Calculated properties

compound; case; functional; remark; shortest S-Ti bond length between adsorbate and surface [Å]
EtSH adsorbed on TiN(111), with a full layer of O in the places of the next N; molecular adsorption, coverage 1.08 nm⁻²; rev-vdW-DF2; an idealized termination; 2.71